Calculated properties

TlScCl2F4 (space group C2/m, monoclinic) | CAM-B3LYP | calculated energy gap: 6.38 eV
Sr2CdBi2 (space group Cmc21) | DFT-r2SCAN | harmonic mean of the directional hole effective masses: 0.665 m_0
ZrIr2Zn (space group P4/mmm, tetragonal) | BLYP | formation energy: -0.72 eV/atom
NiWO4 (space group P-1, triclinic) | DFT-HSE06 (remark: not the ground state) | calculated energy gap: 3.61 eV; vs experiment: NiWO4 (wolframite, P2/c): band gap = 2.97 eV
TaNbCo2Si2 (space group P-4m2), +1.5% biaxial strain in the (001) plane | DFT-PBEsol (remark: without LO-TO splitting) | highest phonon wavenumber at q = 0 (without LO–TO splitting): 386 cm-1
Cd4Hg2STe5 (space group P3m1, trigonal), +2% biaxial strain parallel to (0001), zero out-of-plane strain | PET-OMAD-S (machine-learned potential) (remark: without LO-TO splitting) | highest phonon wavenumber at q = 0 (without LO–TO splitting): 255 cm-1
RuPtO4 (space group Cmmm) | r2SCAN-L (remark: doubtful: the cells may be in different spin or electronic states, so their differences needn't come from the stated change) | mean density of states in a window of roughly ±0.4 eV centred on E_F: 0.580 states/eV per atom
Sc2HfCu (space group P4/mmm, tetragonal), [001] axis strained uniaxially by -1% | DFT-HSE06 | cell volume per atom: 20.5 A^3/atom
Cd2SiO4 (space group I-42d, tetragonal) | CAM-B3LYP+SOC | calculated energy gap: 6.47 eV
GaAlTe3 (space group Cmc21, orthorhombic) | rVV10 | Voigt–Reuss–Hill shear modulus: 12.53 GPa | Young's modulus (Voigt–Reuss–Hill average): 33.08 GPa | maximum zone-centre phonon frequency ω_max of the modelled cell: 261.8 cm-1 | Poisson's ratio (Voigt–Reuss–Hill average): 0.321
NaMgP (space group R-3m, rhombohedral) | DFT-HSE06 (remark: doubtful: it includes the strain energy of another functional's geometry) | formation energy: -0.68 eV/atom
CSi9 (space group Imm2, orthorhombic) | DFT (LDA) | mean density of states in a window of roughly ±0.2 eV centred on E_F: 0.039 states/eV per atom